DFT results

When orthorhombic Sr2MgP2 (strontium magnesium phosphide) in Cmc2_1, No. 36 is calculated with GW (G0W0@HSE06), the calculated E_g is 2.3 eV.